{"formula": "Mn2N (dimanganese nitride)", "sg": "Pnnm", "case": "biaxial ε∥ = +2%, (001) plane", "xc": "MS2", "electronic DOS in a window of about ±0.2 eV centered on the Fermi energy [states/eV per atom]": 0.487, "spin polarization ratio near the Fermi energy [%]": -2.45, "maximum atom-resolved spin moment [μB]": 2.504, "observed": "unstrained Mn2N (orthorhombic, Pbcn): ordered moment = 1.6 μB (for Mn, 120 K)"}